Simulation summary

ferroelectric orthorhombic HfO$_{2}$, complex of N substituting for O and Ta substituting for Hf, net charge +2, oxygen site of coordination number 3, defect symmetry C1
functional: HSE06 at r2SCAN's lattice
bond length N-O (at the defect): 1.507 Å

cubic Sc$_{2}$O$_{3}$ (space group Ia$\bar{3}$), complex of Mg substituting for Sc and N substituting for O, C1 geometry, q = +1
functional: PBEsol at r2SCAN's lattice
bond length N-O (at the defect): 1.393 Å
mean distance from Mg to 4 O neighbours (for the defect's Mg): 2.059 Å

theta-Al$_{2}$O$_{3}$ (space group C2/m), complex of N substituting for O and a vacant Al site, O site with CN = 3, q = 0, Cs defect geometry
functional: RPBE at r2SCAN's lattice
bond length N-O (at the defect): 1.289 Å